First-principles data

[DFT (PBEsol)] LuAgSn, (10-10) film, about 8 Å thick, with Cu for the outermost Ag: DOS near EF (about ±0.2 eV) = 0.593 states/eV per atom
[r²SCAN+rVV10] Nb₂IrPd (110) (P4/mmm, No. 123), d_slab = 7.9 Å: DOS near EF (about ±0.2 eV) = 0.818 states/eV per atom
[HSE06 hybrid DFT] Cu3Au-type Mn₃Sb (111), d_slab = 8.7 Å: DOS near EF (about ±0.2 eV) = 0.508 states/eV per atom, spin polarization near the Fermi level = -47.65 %, largest on-site spin moment = 4.151 μB
[r²SCAN+SOC] TaNbMo₂ (100) (Cmm2, No. 35), d_slab = 9.5 Å: DOS near EF (about ±0.2 eV) = 0.994 states/eV per atom
[HSE06 hybrid DFT] RhCo₃Pt, slab model of the (11-20) surface, thickness ≈ 8 Å, Ir substituted for the outermost Rh: DOS near EF (about ±0.2 eV) = 0.290 states/eV per atom, spin polarization near the Fermi level = 11.09 %, largest on-site spin moment = 2.369 μB
[HSE06 hybrid DFT] V₄W₅ (001) (C2/m, No. 12), d_slab = 19.5 Å: DOS near EF (about ±0.2 eV) = 0.569 states/eV per atom
[r2SCAN meta-GGA] Ba₂SrIn (100) (I-4, No. 82), d_slab = 14.1 Å: DOS near EF (about ±0.2 eV) = 1.230 states/eV per atom
[r2SCAN meta-GGA] Nb (111) (Fd-3m, No. 227), d_slab = 11.0 Å: DOS near EF (about ±0.2 eV) = 0.750 states/eV per atom
[r²SCAN+rVV10] W2MoN3 (P-6m2), (11-20) surface, 7.1 Å film: DOS near EF (about ±0.2 eV) = 0.496 states/eV per atom
[DFT (PBEsol)] Y₂BiTe (R-3m, No. 166): DOS near EF (about ±0.2 eV) = 0.423 states/eV per atom, average Fermi velocity = 6.286 10⁵ m/s, isotropic shear modulus μ (Hill approximation) = 33.27 GPa, Young's modulus E in the Hill approximation = 84.96 GPa, single-crystal elastic constant C11 = 106.3 GPa, single-crystal elastic constant C12 = 33.44 GPa
[r²SCAN+SOC] WRh₃ (10-11) (P6₃/mmc, No. 194), d_slab = 6.4 Å: DOS near EF (about ±0.2 eV) = 1.122 states/eV per atom
[vdW-DF-cx] TiPt2 (Immm): DOS near EF (about ±0.2 eV) = 0.648 states/eV per atom, average Fermi velocity = 4.149 10⁵ m/s
[BLYP] ScHf₄N₄ (I4/m, No. 87): DOS near EF (about ±0.2 eV) = 0.339 states/eV per atom
[DFT (PBEsol)] AuCu3-type UIr₃ (111), d_slab = 11.6 Å: DOS near EF (about ±0.2 eV) = 1.165 states/eV per atom
[HSE06 hybrid DFT] Fe₃Pt (0001) (R-3m, No. 166), d_slab = 3.4 Å: DOS near EF (about ±0.2 eV) = 0.251 states/eV per atom, spin polarization near the Fermi level = -6.11 %, largest on-site spin moment = 3.337 μB
[DFT (PBEsol)] CaY₂Cu (110) (P4/mmm, No. 123), d_slab = 7.4 Å: DOS near EF (about ±0.2 eV) = 1.154 states/eV per atom